Crystal  Space group  Case  Theory  Remark  Highest optical phonon frequency at Γ [cm^-1]
Lu4FeZn3  #123  -  r²SCAN  without LO-TO splitting  188
K2AuCuSe2  #12  -  SG4  without LO-TO splitting  318
PuIr3B2  #191  +0.8% equibiaxial strain in (0001)  r²SCAN  doubtful; without LO-TO splitting  656
hcp Ni  P63/mmc  -  MEAM (force field)  without LO-TO splitting  310
MgCoSn  P4/nmm  -  r²SCAN  doubtful; without LO-TO splitting  255
Gd2Ni8GaGe  Immm  -  PET-OMat-S (machine-learned potential)  without LO-TO splitting  299
HfFe2In  #123  -  MACE-MPA-0 (machine-learned potential)  without LO-TO splitting  218
C6HBr2N3O6  #5  1.5 GPa  HSE06+D3(BJ)  without LO-TO splitting  3259